Simulation summary

With PBEsol, we obtain for MnCoTe (space group F-43m) (+3% uniaxial strain along [111]) a lowest zone-center optical phonon frequency (negative if imaginary) of 177.4 1/cm. Calculations on SrCaNI (space group P-3m1) (-1.5% biaxial strain in the (0001) plane) with r²SCAN yield a theoretical direct band gap of 2.438 eV.